First-principles data

[HISS] oxygen-vacancy–nitrogen complex near the interface of an amorphous SiO2 film on amorphous InGaZnO4, z = 1.6 Å into amorphous SiO2, with z = 0 at interface 1 (remark: one site in one model; shallow levels aren't counted): q(EF = E_VBM), a-InGaZnO4 = 1 e, charge state of lowest formation energy at the conduction band minimum of amorphous InGaZnO4 = -1 e
[r2SCAN] an O vacancy with 2 N in place of 2 O beside it near the interface of amorphous Al2O3 on amorphous InGaZnO4, 2.4 Å into the amorphous InGaZnO4 from interface 1 (remark: one site in one model; shallow levels aren't counted; a nearby site is lower; a lower state of another sort isn't counted; the defect moves or rebonds away from this site; includes a wider rearrangement of the stack): q(EF = E_VBM), a-InGaZnO4 = 4 e, charge state of lowest formation energy at the conduction band minimum of amorphous InGaZnO4 = 0.00 e
[HSE06] an O vacancy near the interface of amorphous HfO2 on amorphous InGaZnO4, 6.5 Å into the amorphous InGaZnO4 from interface 2, at a site bonded to 1 Ga + 1 In + 1 Zn (remark: one site in one model; shallow levels aren't counted; a nearby site is lower; a lower state of another sort isn't counted; a lower structure may be missing): q(EF = E_VBM), a-InGaZnO4 = 2 e, charge state of lowest formation energy at the conduction band minimum of amorphous InGaZnO4 = 0.00 e